Calculated properties

Crystal, Symmetry, System, Functional, Result, experimental value
lithium bismuthide, P6/mmm, -, DFT-r2SCAN, ρ_calc 3.32 g/cc; formation energy ΔEcp relative to the most competing phases 130 meV atom⁻¹; atomisation energy per atom 2.25 eV/atom, Li3Bi (Fm-3m): density = 5.06 g/cm³
CaYScO4, Imma, -, DFT-PBE, calculated minimum vertical gap between the valence and conduction bands 4.00 eV, -
ScAlB2O6, C2/c, -, DFT-r2SCAN, formation energy per atom -3.11 eV/atom, -
NaCuSnSe2, P4/nmm, -, DFT-HSE06, formation energy per atom -0.60 eV/atom, -
cubic Rb2AgSbCl6, -, -, r2SCAN+rVV10, mean atomic volume 29.3 Å³/atom, -
SrMoO3, P-1, -, r2SCAN+U, formation energy per atom -2.64 eV/atom, SrMoO3 (Pm-3m): formation enthalpy = -306 kcal/mol (298 K)
Sr2CmTaO6, P21/c, -, DFT-r2SCAN, mean atomic volume 14.6 Å³/atom, -
Li5BiS4, R-3m, -, r2SCAN+rVV10, mean atomic volume 18.0 Å³/atom, -
TlTaXeCl6, F-43m, -, r2SCAN+rVV10, ρ_calc 4.52 g/cc; formation energy ΔEcp relative to the most competing phases 48 meV atom⁻¹; atomisation energy per atom 3.45 eV/atom, -
ScZrP, Pnma, -, DFT-r2SCAN, formation energy per atom -1.16 eV/atom, -
marcasite FeTe2, Pnnm, -, DFT-r2SCAN, ρ_calc 8.13 g/cc; formation energy ΔEcp relative to the most competing phases 25 meV atom⁻¹; atomisation energy per atom 3.13 eV/atom, "density = 8.094 g/cm³ (frohbergite, X-ray), cohesive energy = 3.02 eV per atom (atomization enthalpy at 298 K, from formation enthalpy)"
sodium ferrate, Fd-3m, "double counting: following, kelvin: 600", PBEsol+DMFT at 600 K, magnetic-ion contribution to the states at the poorer edge of that gap 46 %, -